When GdAg24InAl6F48 (P-1, no. 2) is calculated with r²SCAN, the density ρ is 6.06 g/cm³, the E_compound − E_competing phases is 16 meV/atom and the E_coh is 3.96 eV/atom.
We ran r2SCAN+rVV10 on ordered Mg0.5Zn0.5As (P21/c, no. 14) and found that its density ρ is 4.85 g/cm³, its E_compound − E_competing phases is 73 meV/atom and its E_coh is 2.78 eV/atom.